Computed values

With r2SCAN, we obtain for LaZrSn [P4/nmm, No. 129] a plasma frequency ω_p of 2.53 eV, an RMS Fermi velocity of 3.74 ×10⁵ m/s, a ρ_0 × λ of 31.9 ×10⁻¹⁶ Ω m², a lowest Drude plasma frequency of 1.37 eV, a largest principal value of ω_p of 2.94 eV and a resistivity scaling figure of merit ρλ for the best axis of 24.6 ×10⁻¹⁶ Ω m².

With r2SCAN, we obtain for Nb3AlB8 [P6/mmm, No. 191] a plasma frequency ω_p of 5.80 eV, an RMS Fermi velocity of 6.79 ×10⁵ m/s, a ρ_0 × λ of 10.5 ×10⁻¹⁶ Ω m², a lowest Drude plasma frequency of 4.75 eV, a largest principal value of ω_p of 6.26 eV and a resistivity scaling figure of merit ρλ for the best axis of 8.87 ×10⁻¹⁶ Ω m².